First-principles data

* triclinic Sr₃BiO₅ (strontium bismuth oxide) (space group P-1, no. 2): r2SCAN meta-GGA density 5.93 g/cm³, energy above competing phases 36 meV/atom, cohesive energy 4.84 eV/atom
* TiSn3O5 (space group P21/m): r2SCAN+rVV10 density 5.76 g/cm³, energy above competing phases 52 meV/atom, cohesive energy 5.34 eV/atom, states at Fermi level 0.01 per eV per atom
* cubic CaIrAs (calcium iridium arsenide) (space group P2₁3, no. 198): r2SCAN+rVV10 density 7.95 g/cm³, energy above competing phases 65 meV/atom, cohesive energy 5.12 eV/atom, states at Fermi level 0.20 per eV per atom
* tetragonal Fe-Ga-Al compound Fe₂Ga₄Al (space group P4/mbm, no. 127): r2SCAN meta-GGA density 6.84 g/cm³, energy above competing phases 79 meV/atom, cohesive energy 3.53 eV/atom, states at Fermi level 0.31 per eV per atom